Simulation summary

[PBEsol ΔSCF on r2SCAN+rVV10 geometries] Ir(111) (clean surface), Co atom (bonded to 6 C, and to 3 Ir of the surface) of intact adsorbed CoCp2, at a coverage of 0.98/nm² (remark: not checked against measurements; partly dissociated, with a bond stretched by over 18%; may be in another magnetic state; less sure for a transition metal in a compound): core-level Co 2p3/2 binding-energy shift (relative to Co bonded to 7 C in gaseous CoCp(CO)2, after adding the adsorbate-free surface's work function) = -2.48 eV
[RPBE ΔSCF on r2SCAN+rVV10 geometries] Co(0001) (clean surface), surface Co atom (bonded to 9 Co, and to Mg of the adsorbate; 0.1 Å below the adsorbate-free surface's top heavy atom; one of 3 alike) beside intact adsorbed MgCp2, at a coverage of 1.19/nm² (remark: its lab check passed, but had no case like this; partly dissociated, with a bond stretched by over 18%; at best metastable, as a reacted form is lower; about the mean of a spin-split line): core-level Co 2p3/2 binding-energy shift (relative to the substrate's own line) = -0.12 eV
[PBEsol ΔSCF on r2SCAN+rVV10 geometries] amorphous InGaZnO4 surface at a coverage of 6.9 OH per nm², Co atom (in a molecule with no bond to the surface; bonded to 7 C) of intact adsorbed CoCp(CO)2, at a coverage of 0.86/nm² (remark: not checked against measurements; one small patch, and a learned potential made the glass; the surface is metastable, as it has a lower form; less sure for a transition metal in a compound): core-level Co 2p3/2 binding-energy shift (relative to Co bonded to 7 C in gaseous CoCp(CO)2) = -0.38 eV
[r2SCAN ΔSCF on r2SCAN+rVV10 geometries] Pt(111) (clean surface), Co atom (in C11H10Co2O5; bonded to 4 C, and to Pt of the surface) of the adsorbed product of the step CCTBA → CO* + C11H10Co2O5* (CCTBA dissociates at its Co-C bond), at a coverage of 0.94/nm² (remark: not checked against measurements; the program warned about the relaxation's electronic state; the product may have lower forms; less sure for a transition metal in a compound): core-level Co 2p3/2 binding-energy shift (relative to Co bonded to 5 C and Co in gaseous CCTBA, after adding the adsorbate-free surface's work function) = -1.95 eV, initial-state part of the Co 2p3/2 shift (relative to Co bonded to 5 C and Co in gaseous CCTBA, after adding the adsorbate-free surface's work function) = 0.34 eV, final-state (screening) part of the Co 2p3/2 shift (relative to Co bonded to 5 C and Co in gaseous CCTBA, after adding the adsorbate-free surface's work function) = -2.29 eV